With r2SCAN+rVV10, we obtain for Na(110) on Al-ended V2AlC(0001) (211 MAX structure) a work of separation (WoS) of 1.00 J m-2, a work of adhesion (capped at twice the metal surface energy) of 0.526 J m-2, a Young contact angle θ$_{Y}$ of 0 ° and a separation between the metal and substrate slabs of 2.79 angstrom.
With r2SCAN+rVV10, we obtain for V(110)/Y$_{3}$Ge$_{5}$(001) a work of interfacial separation of 3.40 J m-2, a shortest nearest-neighbor distance across the interface of 2.38 angstrom and a work function difference (film minus the substrate) of 0.583 eV.
Calculations on I4/mcm Nb5Si3(100) on P42/nmc ZrO2(001) with r2SCAN+rVV10 (remark: this method failed a lab check: work of separation) yield a work of interfacial separation of 2.02 J m-2.
With r2SCAN+rVV10, we obtain for Hf$_{3}$Si$_{2}$(100)/Al(111) a work of interfacial separation of 3.03 J m-2, a shortest nearest-neighbor distance across the interface of 2.42 angstrom and a work function difference (film minus the substrate) of -0.667 eV.
Calculations on YP(100)/Cu(111), coincidence cell 3 with r2SCAN+rVV10 yield a work of interfacial separation of 1.93 J m-2, a shortest nearest-neighbor distance across the interface of 2.30 angstrom and a work function difference (film minus the substrate) of -0.885 eV.
With r2SCAN+rVV10, we obtain for P4/mbm V3B2(100) on Fm-3m Cu(110), fit 2 a work of interfacial separation of 4.17 J m-2, a shortest nearest-neighbor distance across the interface of 2.00 angstrom and a work function difference (film minus the substrate) of -0.865 eV.
With r2SCAN+rVV10, we obtain for NiSi$_{2}$(111)/Ru$_{5}$Si$_{3}$(010) a work of interfacial separation of 3.64 J m-2, a shortest nearest-neighbor distance across the interface of 2.33 angstrom and a work function difference (film minus the substrate) of -0.152 eV.
With r2SCAN+rVV10, we obtain for Im-3m Li(110) on Cmcm YSi(001), fit 2 a work of interfacial separation of 1.45 J m-2, a shortest nearest-neighbor distance across the interface of 2.55 angstrom and a work function difference (film minus the substrate) of 0.0802 eV.
Calculations on MnPt(001)/Co$_{2}$FeAl(100) with r2SCAN+rVV10 yield a work of interfacial separation of 4.99 J m-2 and a shortest nearest-neighbor distance across the interface of 2.50 angstrom.
Calculations on Fm-3m Ag(111) on Aem2 Ta3S2(010) with r2SCAN+rVV10 yield a work of interfacial separation of 0.704 J m-2, a shortest nearest-neighbor distance across the interface of 2.62 angstrom and a work function difference (film minus the substrate) of -0.378 eV.
Calculations on Ru(0001) on CaMoO4(001) (scheelite structure) with r2SCAN+rVV10 (remark: this method failed a lab check: a work of adhesion's change between two substrates) yield a work of separation (WoS) of 1.13 J m-2, a work of adhesion (capped at twice the metal surface energy) of 1.13 J m-2 and a Young contact angle θ$_{Y}$ of 131 °.
Calculations on ThO$_{2}$(110)/trigonal Si$_{3}$N$_{4}$(10$\bar{1}$0) with r2SCAN+rVV10 yield a work of interfacial separation of 2.25 J m-2, a shortest nearest-neighbor distance across the interface of 1.63 angstrom and a potential step due to the interface dipole of -2.85 eV.